Calculated properties

We ran DFT-r2SCAN on v(Pt)^{×} in Ga3PtY (space group #119) (25-atom cell) and found that its average displacement of first-nearest-neighbor atoms away from the defect site is -0.137 Å and its largest atomic shift in the host crystal is 0.145 Å.
We ran DFT-PBEsol on v(Cd)^{×} (site 2 of 3) in Zn3Cd3S5Se (space group #156) (36-atom cell) and found that its average displacement of first-nearest-neighbor atoms away from the defect site is -0.226 Å and its largest atomic shift in the host crystal is 0.230 Å.
When v(In)^{×} in GaInPSb (space group #160) (28-atom cell) is calculated with DFT-PBE, the average displacement of first-nearest-neighbor atoms away from the defect site is -0.483 Å and the largest atomic shift in the host crystal is 0.608 Å.
We ran DFT-PBE on v(C)^{×} (site 3 of 4) in SnSi5C4Ge2 (space group #156) (36-atom cell) and found that its average displacement of first-nearest-neighbor atoms away from the defect site is -0.189 Å and its largest atomic shift in the host crystal is 1.115 Å.
When v(As)^{×} in GaAs (space group #164) (36-atom cell) is calculated with DFT-PBE, the average displacement of first-nearest-neighbor atoms away from the defect site is 0.308 Å and the largest atomic shift in the host crystal is 0.321 Å.
When Nb(Zr)^{×} (next to 6 N) in Nb3Zr2CN4 (space group #8) (30-atom cell) is calculated with DFT-PBEsol, the average displacement of first-nearest-neighbor atoms away from the defect site is 0.007 Å and the largest atomic shift in the host crystal is 0.114 Å.
When a neutral Al vacancy in L12 AlFe3 (space group Pm-3m) (32-atom cell) is calculated with DFT-PBEsol, the average displacement of first-nearest-neighbor atoms away from the defect site is -0.048 Å and the largest atomic shift in the host crystal is 0.048 Å.
We ran DFT-PBEsol on a neutral In-on-Ga antisite in InGaAsSb (space group P3m1) (36-atom cell) and found that its average displacement of first-nearest-neighbor atoms away from the defect site is 0.132 Å and its largest atomic shift in the host crystal is 0.139 Å.
We ran DFT-PBEsol on a neutral Nb vacancy in YNbO4 (space group P2/c) (24-atom cell) and found that its average displacement of first-nearest-neighbor atoms away from the defect site is 0.243 Å and its largest atomic shift in the host crystal is 0.658 Å.
When S(Se)^{×} in GaCuSSe (space group #9) (under +0.75% of biaxial strain in the (001) plane ({001} on the underlying tetragonal axes), 32-atom cell) is calculated with DFT-PBE, the average displacement of first-nearest-neighbor atoms away from the defect site is -0.106 Å and the largest atomic shift in the host crystal is 0.160 Å.
We ran DFT-PBE on a neutral Zn-on-P antisite in Mg2ZnPAs (space group P3m1) (30-atom cell) and found that its average displacement of first-nearest-neighbor atoms away from the defect site is 0.008 Å and its largest atomic shift in the host crystal is 0.387 Å.
We ran DFT-PBE on a neutral S vacancy (site 3 of 3) in Hg6S3Se2Te (space group P3m1) (36-atom cell) and found that its average displacement of first-nearest-neighbor atoms away from the defect site is 0.041 Å and its largest atomic shift in the host crystal is 1.690 Å.